When Ca2Cs2Br3Cl3 (P-3m1) (2 + 2 superlattice) is calculated with PBE0@PBE, the calculated band gap is 6.34 eV.
When Ni3Cr (Pmmn) is calculated with DFT (PBE) (remark: not the ground state), the DOS within ~0.4 eV of E_F is 1.331 states/eV per atom, the spin polarization near the Fermi level is 25.63 % and the maximum local spin moment is 0.893 μB.
We ran PBE0@PBE on a two-dimensional (2D) nanosheet of Si3H (two layers, parallel, H over a hollow) and found that its calculated band gap is 2.16 eV.
We ran GLLB-SC on MgSnSiGeN4 (Pm) (2 + 2 superlattice) and found that its calculated band gap is 2.49 eV.
We ran PBE+D3(BJ) on WSTe (P6_3mc) and found that its static ε_r is 15.7.
We ran optB88-vdW on a two-dimensional (2D) nanosheet of WS2 (tungsten disulfide) (two layers, turned 180°, S over S) and found that its ionization potential (IP) is 5.66 eV.
We ran DFT (PBEsol) on TaYSi2 (Pmc2_1) and found that its DOS within ~0.4 eV of E_F is 0.327 states/eV per atom.
We ran vdW-DF on a two-dimensional (2D) nanosheet of MoSeTe (two layers, parallel, Te over Mo) (remark: doubtful) and found that its electron affinity χ is 5.42 eV.